DFT results

r2SCAN+rVV10 predicts that an adsorbed W monomer on a pseudomorphic Pd double layer on Cu(100) (remark: a lower site may have been missed; the adatom is metastable, as it's lower once it enters or rearranges the surface; the adatom is partly embedded, or the surface buckles under it; the added element's arrangement is assumed) has a nearest Pd neighbor distance at the minimum-energy binding site of 2.36 Å, an elevation above the unadsorbed surface's outermost atom at the energetically lowest site of 1.78 Å, a Bader charge in the most favourable adsorption site of 0.94 e and a magnitude of the Hirshfeld atomic spin population N↑ − N↓ of the adatom at the minimum-energy site of 0.86 μB.